DFT results

According to Boltzmann equation in r2SCAN, Y3Sc2Al3O12 (Ia-3d) has a mean width of the phonons, as a share of their frequency, in r2SCAN at 300 K of 1.5 %.

At the Boltzmann equation in r2SCAN+rVV10 level, BaSn<sub>2</sub>P<sub>2</sub> (R-3m, no. 166) shows a mean width of the phonons, as a share of their frequency, in r2SCAN at 300 K of 0.7 %.

At the Boltzmann equation in r2SCAN level, Ti(CO<sub>3</sub>)<sub>2</sub> (P2<sub>1</sub>/c, no. 14) shows a mean width of the phonons, as a share of their frequency, in r2SCAN at 300 K of 8.5 %.

According to Boltzmann equation in r2SCAN, lanarkite (Pb<sub>2</sub>O(SO<sub>4</sub>)) has a mean width of the phonons, as a share of their frequency, in r2SCAN at 300 K of 23.3 %.

According to Boltzmann equation in r2SCAN, Pd6Ag3Sn (P2/m) (temperature: 300) has a mean width of the phonons, as a share of their frequency, in r2SCAN at 300 K of 2.7 % and a share of the lattice thermal conductivity that is tunnelling between modes in r2SCAN at 300 K of 13.96 %.

At the Boltzmann equation in r2SCAN level, MgAg<sub>5</sub>Zn<sub>4</sub> (P4/mmm, no. 123) shows a mean width of the phonons, as a share of their frequency, in r2SCAN at 300 K of 10.5 %.

According to Boltzmann equation in r2SCAN, Rb2MoO4 (C2/m) has a mean width of the phonons, as a share of their frequency, in r2SCAN at 300 K of 12.9 %.

According to Boltzmann equation in r2SCAN, AgCoF<sub>6</sub> (P-1, no. 2) (temperature: 300) has a mean width of the phonons, as a share of their frequency, in r2SCAN at 300 K of 3.0 % and a share of the lattice thermal conductivity that is tunnelling between modes at 300 K by the Boltzmann equation in r2SCAN of 6.32 %.